GaAlAs<sub>2</sub> (space group Cm) / PET-MAD-S 1.6 (machine-learned potential) / V/N: 22.9 A^3/atom
SnGe (space group I-4m2) / DFT (PBEsol) / V/N: 22.5 A^3/atom